DFT results

Q: What does r²SCAN give for the nitrogen-on-oxygen substitutional defect in amorphous indium-gallium-zinc oxide (In:Ga:Zn molar ratio of 10:1:1) (O site with Ga–O = 1.87 Å and In–O = 2.19, 2.31 Å before defect formation) (remark: a learned potential made the glass; not checked against measurements, and a related check on crystals missed; a single hole may be bound too weakly; one site in one model; in a larger cell the conduction band may take its electrons)?
A: The effective correlation energy U is 0.97 eV.

Q: What does TASK give for O interstitial near the amorphous Al2O3/amorphous InGaZnO4 interface (0.5 Å inside a-InGaZnO4 from interface 1, coordinated by 1 O (q = +2) or by 2 Ga and 1 Zn (q = -2)) (remark: one site in one model; includes a wider rearrangement of the stack; the defect moves or rebonds away from this site; the same calculation in HSE06 missed its lab check)?
A: The effective correlation energy U (charge 0) is -0.18 eV.

Task: estimate the HSE06 result for interstitial O in amorphous In-Ga oxide (In:Ga = 1:2) (at a site where it rests at charge 0 as a peroxide ion, with O bonded to Ga at 1.83 Å, In at 2.26 Å, and O bonded to In at 2.14 Å, In at 2.45 Å) (remark: a learned potential made the glass; not checked against measurements, and a related check on crystals missed; a single hole may be bound too weakly; one site in one model; includes a lasting rearrangement of the glass).
Answer: effective correlation energy U -0.66 eV

Task: estimate the HSE06 (relaxed in HSE06) result for the molecular O2 interstitial defect in amorphous InZnO (In/Zn = 2/1) (sites beside voids, averaged) (remark: a learned potential made the glass; not checked against measurements, and a related check on crystals missed).
Answer: effective correlation energy U 0.38 eV

Task: estimate the HISS result for oxygen vacancy near the a-HfO2/a-Al2O3 interface (at a depth of 1.0 Å in amorphous Al2O3 from interface 2, with 2 Al and 1 Hf nearest neighbors) (remark: one site in one model; not converged with the cell's size; a lower structure may be missing; the same calculation in HSE06 missed its lab check).
Answer: effective correlation energy U (charge +1) -0.75 eV

Q: What does HSE06 (relaxed in HSE06) give for (O2)_i in amorphous In–Ga–Zn–O (In:Ga:Zn = 2:1:3) (void-adjacent site, q = 0 geometry: triplet O2, d(O–Zn) = 2.15 Å, no metal bond on the second O) (remark: a learned potential made the glass; not checked against measurements, and a related check on crystals missed; one site in one model)?
A: The effective correlation energy U is 0.69 eV.

Task: estimate the HISS result for an interstitial O2 molecule in amorphous Ga-Zn oxide (Ga:Zn = 1:5) (at a site beside a void where it rests at charge 0 as a triplet O2 molecule, with O bonded to no metal, and O bonded to Zn at 2.47 Å) (remark: a learned potential made the glass; not checked against measurements, and a related check on crystals missed; one site in one model; includes a lasting rearrangement of the glass).
Answer: effective correlation energy U -0.17 eV

Q: What does HSE06 give for H interstitial defect in the vicinity of the nitrided SiO2/4H-SiC{0001} polar-face interface (in a-SiO2 at a distance of 1.1 Å from interface 1, where the 4H-SiC (0001) Si face meets nitrided SiO2, attached to 1 C when q = +2 and 1 Si when q = -1) (remark: one site in one model; this method missed its lab check)?
A: The effective correlation energy U (charge 0) is 0.34 eV.

Q: What does HISS give for amorphous indium zinc oxide (In:Zn = 1:3 in atomic ratio) with interstitial oxygen (at a site where it rests at charge 0 as a peroxide ion, with O bonded to Zn at 2.07 Å, In at 2.28 Å, In at 2.41 Å, and O bonded to Zn at 2.05 Å, Zn at 2.10 Å, In at 2.22 Å) (remark: a learned potential made the glass; not checked against measurements, and a related check on crystals missed; a single hole may be bound too weakly; one site in one model; includes a lasting rearrangement of the glass)?
A: The effective correlation energy U is -0.02 eV.

Q: What does r2SCAN+rVV10 give for an S vacancy near the interface of an amorphous HfO2 layer on a WS2 monolayer (in monolayer WS2, 1.5 Å from interface 2, coordinated by 3 W) (remark: one site in one model; the same calculation in HSE06 missed its lab check)?
A: The effective correlation energy U (charge -1) is 0.58 eV and the effective correlation energy U (charge -2) is 0.54 eV.

Q: What does HSE06 (relaxed in HSE06) give for (O2)_i in amorphous In–Ga–Zn–O (In:Ga:Zn = 1:1:4) (at a site beside a void where it rests at charge 0 as a triplet O2 molecule, with O bonded to Zn at 2.41 Å, and O bonded to Zn at 2.22 Å) (remark: a learned potential made the glass; not checked against measurements, and a related check on crystals missed; one site in one model)?
A: The effective correlation energy U is 0.94 eV.

Q: What does HISS give for interstitial oxygen in amorphous InGaZnO4 (at a site where it rests at charge 0 as a peroxide ion, with O bonded to Zn at 1.97 Å, Zn at 2.02 Å, In at 2.52 Å, and O bonded to Ga at 1.92 Å, In at 2.23 Å) (remark: a learned potential made the glass; not checked against measurements, and a related check on crystals missed; a single hole may be bound too weakly; one site in one model; a lower form of another sort isn't counted)?
A: The effective correlation energy U is -1.11 eV.

Q: What does HISS give for oxygen vacancy near the a-Al2O3/a-In3GaZn2O8 interface (at a depth of 2.0 Å in amorphous Al2O3 from interface 1, with 2 Al and 1 In nearest neighbors) (remark: one site in one model; a nearby site is lower; a lower state of another sort isn't counted; includes a wider rearrangement of the stack; not converged with the cell's size; a lower structure may be missing; the same calculation in HSE06 missed its lab check)?
A: The effective correlation energy U (charge +1) is -1.15 eV.

Task: estimate the HSE06 result for H interstitial near the amorphous Al2O3/amorphous SiO2 interface (within amorphous Al2O3, 2.5 Å off interface 2, attached to 1 O in charge state q = +1, to 2 Al in charge state q = -1) (remark: one site in one model; its depth differs with its charge; this method missed its lab check).
Answer: effective correlation energy U (charge 0) -3.10 eV

Q: What does HSE06 (relaxed in HSE06) give for amorphous gallium zinc oxide (Ga:Zn = 5:1 in atomic ratio) with interstitial oxygen (site forming a peroxide in charge state 0, one O bonded to Ga (1.88 Å) and Zn (2.33 Å), the other to Ga (1.96 Å) and Zn (2.05 Å)) (remark: a learned potential made the glass; not checked against measurements, and a related check on crystals missed; one site in one model)?
A: The effective correlation energy U is -0.94 eV.

Task: estimate the HISS result for an interstitial O2 molecule in amorphous In-Ga-Zn oxide (In:Ga:Zn = 2:1:1) (at a site beside a void where it rests at charge 0 as a triplet O2 molecule, with O bonded to In at 2.43 Å, and O bonded to no metal) (remark: a learned potential made the glass; not checked against measurements, and a related check on crystals missed; one site in one model).
Answer: effective correlation energy U 0.74 eV

Q: What does HISS give for an interstitial O2 molecule in amorphous In-Ga-Zn oxide (In:Ga:Zn = 3:1:1) (at a site beside a void where it rests at charge 0 as a triplet O2 molecule, with O bonded to no metal, and O bonded to no metal) (remark: a learned potential made the glass; not checked against measurements, and a related check on crystals missed; one site in one model)?
A: The effective correlation energy U is -0.39 eV.

Q: What does TASK give for interstitial hydrogen near the interfaces of a HfO2/SiO2 bilayer dielectric on Si(110) (2.3 Å into the amorphous HfO2 from interface 3, the second interface of SiO2 with HfO2, bonded to 1 O at charge +1, bonded to 3 Hf at charge -1) (remark: one site in one model; its depth differs with its charge; the same calculation in HSE06 missed its lab check)?
A: The effective correlation energy U (charge 0) is -3.45 eV.

Q: What does r²SCAN give for a threefold-coordinated Ge atom with one dangling bond and three Ge neighbours, near the interface between HfO2 and Ge(001) (bottom interface Ge(001)/HfO2, no. 2, 0.6 Å on the Ge side) (remark: one site in one model; the same calculation in HSE06 failed its lab check on Si and SiC)?
A: The effective correlation energy U (charge 0) is 0.26 eV.

Q: What does HISS give for a-In-Ga-Zn-O (In:Ga:Zn = 5:1:3) containing an O_i defect (at a site where it rests at charge 0 as a peroxide ion, with O bonded to Ga at 2.03 Å, Zn at 2.14 Å, In at 2.37 Å, and O bonded to Zn at 2.13 Å, Zn at 2.21 Å, In at 2.31 Å) (remark: a learned potential made the glass; not checked against measurements, and a related check on crystals missed; a single hole may be bound too weakly; one site in one model)?
A: The effective correlation energy U is -0.52 eV.

Q: What does r²SCAN give for interstitial H near the interface of amorphous HfO2 on amorphous InGa3Zn2O8 (0.2 Å into the amorphous InGa3Zn2O8 from interface 1, bonded to 1 O at charge +1, bonded to 1 Hf + 1 Zn at charge -1) (remark: one site in one model; the same calculation in HSE06 missed its lab check)?
A: The effective correlation energy U (charge 0) is -3.18 eV.

Task: estimate the DD-PBE0 result for the molecular O2 interstitial defect in amorphous InGaO (In/Ga = 2/1) (at a void-edge site hosting molecular O2 (S = 1) at q = 0, one O coordinated to In at 2.62 Å and the other to no metal) (remark: a learned potential made the glass; not checked against measurements, and a related check on crystals missed; one site in one model).
Answer: effective correlation energy U -0.12 eV

Q: What does HISS give for self-trapped holes (a peroxide at charge +2) in amorphous In-Ga-Zn oxide (In:Ga:Zn = 1:3:2) (on atoms within a few Å of an O site at the top of the valence band, originally bonded to Ga at 1.91 Å, Zn at 1.94 Å, In at 2.02 Å) (remark: a learned potential made the glass; not checked against measurements, and a related check on crystals missed; a single hole may be bound too weakly; one site in one model)?
A: The effective correlation energy U is -0.76 eV.

Task: estimate the r²SCAN result for an interstitial H atom near the interface of a SiO2 layer on Si(111) (distance to interface 2 = 0.1 Å, in a-SiO2, CN(Si) = 2 at q = +1, CN(Si) = 1 at q = -1) (remark: one site in one model; the same calculation in HSE06 missed its lab check).
Answer: effective correlation energy U (charge 0) -0.05 eV